| Formula | Symmetry | System | Functional | Energy relative to the unstrained structure [meV/atom] | Mean in-plane stress (negative in compression) [GPa] |
|---|---|---|---|---|---|
| CdO8Zn7 | P3m1 | biaxially strained by +1% in the (11-20) plane | GGA-PBEsol | 1.300 | 1.824 |